Calculated properties

| Formula | Functional | Energy relative to the starting structure [eV] |
|---|---|---|
| Si: silicon with 1 B, 1 N and 2 H added, and 1 Si removed, structure dc87a0 | r²SCAN | -3.44 |
| HfO2: monoclinic HfO2 with 2 O added, in charge state −2, structure adc103 | PBEsol | -0.40 |
| GaN: the GaN(10−10) surface with 1 B and 2 O added, and 1 N removed, structure 28b836 | r²SCAN | -5.89 |
| MgO: MgO with 1 B and 1 N added, and 2 Mg and 1 O removed, in charge state −2, structure 1ee84b | PBEsol | -0.41 |
| SiO2: α-quartz with 1 N and 2 Si added, and 1 O removed, in charge state −1, structure efda2a | r²SCAN | -6.97 |